Calculated properties

At the PBE+D3(BJ) level, Bi4Te3SSe2 [Pm] shows a lattice constant a of 7.359 Å, a lattice constant b of 4.249 Å, a lattice constant c of 10.06 Å, a density of 7.677 g/cm³, a mean distance to the nearest neighbour of 2.917 Å and a β of the conventional cell of 104.3 °.

At the DFT-PBE level, SnGe2Si3N8 [#6] (+1.2% biaxial strain in the (010) plane) shows a lattice constant a of 7.955 Å, a lattice constant b of 3.057 Å, a lattice constant c of 8.092 Å, a density of 4.397 g/cm³, a mean distance to the nearest neighbour of 1.802 Å and a shortest distance from Sn to its first shell of neighbours of 1.982 Å.